DFT results

Q: What does r2SCAN meta-GGA give for monoclinic SrCdB2O5 [#15] (at 600 K)?
A: The phonon thermal conductivity (κ_ph) is 1.3 W/(m K), the k_L (no isotope scattering) is 1.3 W/(m K), the lattice contribution to the thermal conductivity with 100 nm grains is 1.2 W/(m K), the thermal diffusivity due to phonons is 0.45 mm²/s, the volumetric heat capacity at constant volume is 2.97 MJ/(m³ K) and the anharmonic linewidth/frequency (heat-capacity-weighted, %) is 6.6.

Q: What does r2SCAN meta-GGA give for monoclinic scandium oxyfluoride [#14] (at 300 K)?
A: The κ_lat (a axis) is 6.3 W/(m K), the κ_ph ∥ b is 5.7 W/(m K) and the c-axis phonon thermal conductivity k_ph is 6.7 W/(m K).